Calculated properties

[r2SCAN on r2SCAN+rVV10 geometries] hydroxyl-covered monoclinic HfO2(-111) with OH densities of 2.3 nm⁻² (terminal) and 2.3 nm⁻² (bridging), N atom (in C12H29N3Ta; bonded to 2 C and Ta) of the adsorbed product of the step O-H* + Ta(NtBu)(NEt2)3 → O-Ta(NtBu)(NEt2)2* + HNEt2, areal coverage of 0.76 per square nanometer (remark: the product may have lower forms): Bader atomic charge q(N) in the electronic ground state = -1.24 e, Bader charge on core-ionised N, counting the hole's positive charge = -1.17 e, Bader electrons gained by the adsorbate upon core-hole creation (overestimates the charge transfer) = 0.22
[DFT-r2SCAN] amorphous Ga2O3, O atom (bonded to 4 Ga; 3.14 Å from the defect) at interstitial H (charge +1; as a hydroxyl; nearest metals Ga at 2.3 Å, Ga at 2.6 Å, Ga at 2.7 Å, Ga at 2.7 Å and Ga at 2.9 Å) (remark: such values missed their lab check; a learned potential made the glass): ¹⁷O quadrupole coupling constant (C_Q) = 1.64 MHz, EFG tensor asymmetry = 0.58
[rev-vdW-DF2] hydroxylated α-cristobalite SiO2(101) (single silanols, 4.9 OH/nm²), band of the Hf-O stretch of O bonded to Ga and Hf (mixed with the Ga-O stretch of O bonded to Ga and Hf; one mode per cell) at the reacting site after the step Ga-O-H* + HfCl4 → Ga-O-HfCl3* + HCl (earlier: GaMe3 binds at O-H and loses Me as CH4, then H2O replaces the grafted group's Me with OH, releasing CH4 (twice)), 1.6 nm² supercell (remark: such values missed their lab check in r2SCAN+rVV10; the product may have lower forms): ω_harm = 900 cm-1
[r2SCAN+rVV10] bare GaN(10-10), Si atom (in SiH3; bonded to 3 H, and to N of the surface) of reacted SiH4 (split into SiH3 (on N) and H (on Ga)), coverage 1.01 per nm² (remark: other products may be lower): minimum Si–H bond length = 1.48 Å, Si-H bond length (max) = 1.55 Å, bond length between adsorbate Si and surface N = 1.73 Å, z coordinate relative to the highest non-hydrogen atom of the slab without adsorbate = 1.6 Å
[ωB97M-V/SMD//B3LYP-D4] HF attack on the Si–H bond of SiH3-H in aqueous solution, with H3O⁺ present, explicit solvation by 3 extra waters, 1 molar etchant in preassociated form, direct channel, not via an adduct (remark: this method missed its lab check): gas-phase electronic energy term in the Gibbs free energy barrier ΔG‡ at 25 °C = 115.8 kJ mol⁻¹, implicit-solvent correction to the activation free energy at 25 °C = -68.0 kJ mol⁻¹, zero-point component ΔE_ZPE of the Gibbs activation energy at 25 °C = 7.0 kJ mol⁻¹, ΔH_therm contribution to ΔG‡(25 °C) = -1.3 kJ mol⁻¹, entropic contribution (−TΔS‡) to the Gibbs free energy of activation at 25 °C = 42.7 kJ mol⁻¹
[HSE06 on r2SCAN geometries] amorphous oxide with a metal composition of In:Ga:Zn = 2:3:1, O atom (bonded to 2 In, 1 Ga and 1 Zn; 3.82 Å from the defect) at interstitial H (charge +1; as a hydroxyl; nearest metals Ga at 2.4 Å, Ga at 2.6 Å, In at 2.7 Å, Ga at 2.8 Å and Ga at 3.0 Å) (remark: such values missed their lab check; a learned potential made the glass; the sign means little, as η is near 1): ¹⁷O quadrupole coupling constant (C_Q) = -2.53 MHz
[rev-vdW-DF2] clean Al(111), ordered monolayer of the alkyne C10H18 (R-C≡CH → RCC* + ½ H2, R = octyl), 4.84 × 10¹⁴ molecules/cm², 1 per cell (remark: this kind of calculation missed its lab check; such tilts were far too large): chain tilt θ_t away from the perpendicular to the surface = 36 deg
[HSE06 on r2SCAN geometries] amorphous In-Ga-Zn oxide (In:Ga:Zn = 3:2:1), Ga atom (bonded to 5 O; 3.87 Å from the defect) at an O vacancy holding two H (charge 0; as two H on metals; the missing O was bonded to 2 In and 2 Ga; nearest metals Ga at 1.6 Å, Ga at 1.9 Å, In at 2.9 Å, In at 3.4 Å and In at 3.5 Å) (remark: such values missed their lab check; a learned potential made the glass; includes a lasting rearrangement of the glass): C_Q(⁷¹Ga) = -18.5 MHz
[HSE06 ΔSCF on r2SCAN+rVV10 geometries] hydroxylated (-111) facet of m-ZrO2 bearing 2.3 terminal and 2.3 bridging OH groups plus 2.3 adsorbed H2O per nm², C atom (in C9H24HfN3; bonded to 3 H and C; one of 3 alike) of the adsorbed product of the step O-H* + Hf(NEtMe)4 → O-Hf(NEtMe)3* + HNEtMe, areal coverage of 0.75 per square nanometer (remark: not checked against measurements; the product may have lower forms): C 1s core-level shift vs. C bound to 3 H and another C in gas-phase TEMAH = -0.59 eV
[HSE06 ΔSCF on r2SCAN+rVV10 geometries] anatase TiO2(001) hydroxylated to 4.7 terminal OH groups/nm², surface Ti atom (bonded to 5 O, and to N of the adsorbate; 1.6 Å below the adsorbate-free surface's top heavy atom) beside intact adsorbed benzotriazole, areal coverage of 0.78 per square nanometer (remark: its lab check passed, but had no case like this; the real surface's full reconstruction is left out; less sure for a transition metal in a compound): Ti 2p3/2 chemical shift referenced to the substrate's own Ti 2p3/2 line = -0.07 eV
[PBE0-D3(BJ)/SMD//B3LYP-D4 with no outer waters] aqueous equilibrium [Zn(H2PO4)2(H2O)3] + H2PO4⁻ ⇌ [Zn(H2PO4)3(H2O)3]⁻, ligand, in any protonation state: phosphate (remark: the same calculation in ωB97M-V/SMD missed its lab check; the method's mean absolute error on like measurements is 10.0 log units): log10 K_assoc at T = 25 °C = 3.4
[HSE06 on r2SCAN geometries] amorphous oxide of Ga and Zn in the atomic ratio 1:2, O atom (bonded to 3 Zn; 2.89 Å from the defect) at interstitial H (charge -1; as H on metal; nearest metals Zn at 1.6 Å, Zn at 1.7 Å, Zn at 2.9 Å, Zn at 3.1 Å and Ga at 3.2 Å) (remark: such values missed their lab check; a learned potential made the glass; usually not the lowest form at this charge): ¹⁷O quadrupole coupling constant (C_Q) = 4.82 MHz
[DD-r2SCAN + one-dimensional multiphonon theory with HSE06 coupling] tetragonal SrTiO3 (space group I4/mcm), Cr on Ti's site, net spin 1 μB at charge +1 and 2 μB at charge 0 (remark: the carrier changes its orbital on the way; depends on the cell's size; may include a distortion of the host itself; other routes probably dominate; such values missed their lab check badly, and real capture can be far faster): direct multiphonon-emission cross section for conduction-band electron capture at room temperature, q = +1 = 4.3e-21 cm²
[ωB97M-V/C-PCM//B3LYP-D4] Si-Si cleavage by OH⁻(aq) in silicon modeled as the SiH3-SiH3 cluster, without additional explicit water molecules, etchant 1 mol L⁻¹, associative route (remark: this method missed its lab check; the vibrations don't confirm a saddle; with so few waters the separated reactants lie too high, so the etchant seems too reactive): activation free energy from the separated reactants to the first transition state (Si–O bond formation) at 25 °C = 18.6 kJ mol⁻¹
[DFT-r2SCAN] amorphous oxide of In and Ga in the atomic ratio 1:1, O atom (bonded to 1 In and 2 Ga; 3.20 Å from the defect) at interstitial H (charge +1; as a hydroxyl; nearest metals Ga at 2.4 Å, Ga at 2.7 Å, In at 2.8 Å, In at 2.8 Å and In at 2.8 Å) (remark: not checked against measurements; a learned potential made the glass; without the cell's charged background, about 0.2 eV higher per unit of positive charge; with the core hole its sign may differ): initial-state chemical shift of the O 1s binding energy from its mean in the defect-free film = 0.36 eV, initial-state ΔBE(O 1s) vs. the same atom without the defect = 0.06 eV
[DFT-r2SCAN] RhAl (space group Pm-3m), in tension along [100], other stresses relaxed (remark: past the first instability in r2SCAN): transverse strain perpendicular to the loading direction and to [010] at 57.5% tensile strain = -11.3 %, transverse strain perpendicular to the loading direction and to [010] at 60% tensile strain = -11.5 %, transverse strain perpendicular to the loading direction and to [010] at 62.5% tensile strain = -11.7 %
[DFT-r2SCAN] phosphorus interstitial in amorphous W36Si14N50, largest interstitial voids as initial sites, relaxed, arithmetic mean over sites (remark: a learned potential made the glass): Bader charge of P at rest = -0.41 e, volume of the Bader basin of P at its resting site = 17.2 Å³, local magnetic moment of P in the relaxed position = 0 μ_B, relaxed NN distance around P = 2.09 Å
[one-shot HSE06 on r2SCAN+rVV10 orbitals and geometries] a free-standing (100) film of 6 cation layers cut from polar orthorhombic (Pca21) ZrO2, polar axis c, 1×2 cell, bare, doped with 2 Nd for Zr and 1 O vacancy per 51 Å² cell, dopants in the second cation layer (remark: the same calculation in r2SCAN+rVV10 missed its lab check; the doped film is only metastable with the dopants in the middle): segregation energy relative to the film centre, negative if favourable = -0.070 eV per Nd
[DFT-HSE06] 4H-SiC (space group P63mc), P on Si's site next to Ti on Si's site, 4H polytype, charge 0, spin 1/2, on the quasi-cubic site of Si and the quasi-cubic site of Si, about C1 symmetry, nucleus: Ti with 4 C at 2.02 to 2.11 Å, part of the defect and with the most spin (remark: transition-metal guests' couplings missed their lab check; much of the isotropic part may be the PAW potential's error; the orbital term is left out, and may be large): principal value of A(⁴⁷Ti) with the smallest magnitude = 8.42 MHz, ⁴⁷Ti principal hyperfine coupling constant (intermediate in magnitude) = 23.6 MHz, ⁴⁷Ti principal hyperfine coupling constant (largest in magnitude) = 53.2 MHz, core-polarization contribution to the ⁴⁷Ti isotropic hyperfine coupling = 47.9 MHz
[r2SCAN on HSE06 geometries] diamond cubic silicon (space group Fd-3m), Al_Si–Au_Si complex, charge 0, spin 1, about C3v symmetry, nucleus: Si with 4 Si at 2.35 to 2.36 Å, 7.73 Å from the atom with the most spin, mean of 6 alike (remark: the ground state is unsure; the isotropic part lacks core polarization): ²⁹Si Fermi contact term = -3.55 MHz, anisotropic ²⁹Si hyperfine constant b (A∥ = a + 2b) = -1.00 MHz
[RPBE//rev-vdW-DF2] CH2CNHCH* → CH2CNHC* + H* on Ni(111): reaction barrier measured from the adsorbed reactant = 0.85 eV
[harmonic transition-state theory on optB88-vdW//rev-vdW-DF2] reaction Rh(EtCp)(CO)2* → Rh(CO)2* + (EtCp)* on Rh(111) precovered with 7.6 CO per nm², 1.57 nm² surface supercell (remark: the same calculation in rev-vdW-DF2 missed its lab check on clean surfaces' barriers; only an estimate, as no saddle converged; may be too fast, as any rise to the separated fragments isn't counted): log10 k_fwd (s⁻¹) at 200 °C = -14.6, log10 k_fwd (s⁻¹) at 300 °C = -9.4, log10 k_fwd (s⁻¹) at 400 °C = -5.7
[r2SCAN on HSE06 geometries] w-aluminum nitride, point defect Be_Al, charge 0, spin 1/2, about C3v symmetry, nucleus: N with 1 Be at 1.72 Å and 3 Al at 1.89 to 1.91 Å, 3.23 Å from the atom with the most spin, mean of 3 alike: ¹⁴N nuclear quadrupole coupling constant = -0.40 MHz, atomic spin population (Voronoi partitioning) = 0.029 electrons
[r2SCAN+rVV10//rev-vdW-DF2] Si2H6* → 2 SiH3* reaction on the silicon-terminated (111) surface of the C54 polymorph of TiSi2 carrying 1.7 C6H6 nm⁻², 1.82 nm² surface supercell (remark: the same calculation in rev-vdW-DF2 missed its lab check on clean surfaces' barriers; the saddle is mainly another motion than the bond's breaking; further bonds break past the saddle): transition-state energy relative to the separately adsorbed products = 0.48 eV, transition-state energy referenced to the vapour-phase reactant = -0.57 eV